## AlGaS3 (Cc)
r²SCAN results
εs: 9

## NaKSeS (P3m1)
GGA-PBEsol results
εs: 11

## YSeO3F (P21/m), +1.5% uniaxial strain along [100], other dimensions held
r²SCAN results
εs: 8

## Y2SSeH2 (P-3m1)
r²SCAN results
εs: 15

## LuLaCsF7 (Amm2)
r²SCAN results
εs: 10

## PbLaSbO6 (P312), +1% biaxial strain in the (11-20) plane
r²SCAN results
εs: 15

## MgCd3Se3S (R3m)
LDA results
remark: doubtful
εs: 10

## Mg5STe4 (Imm2)
r²SCAN results
εs: 7